Computed values

Task: estimate the r2SCAN result for InAl3PAs3 (space group Pmm2).
Answer: unit-cell parameter a 4.048 Å, b 4.048 Å, c-axis length 11.47 Å, theoretical density 3.990 g cm⁻³ and mean nearest-neighbor separation 2.456 Å

Q: What does HISS give for Cr3GaC2 (space group P63/mmc) (remark: doubtful)?
A: The volume per atom is 11.4 Å³/atom.

Task: estimate the PET-OMat-S (machine-learned potential) result for Cu9Au2PtNi3 (space group Cm).
Answer: wavenumber of the lowest-lying optical phonon at the Brillouin zone centre (negative if imaginary) 54.33 1/cm

Q: What does PBEsol give for PdCo4Ni2 (space group R3m)?
A: The ΔHf is 0.07 eV per atom.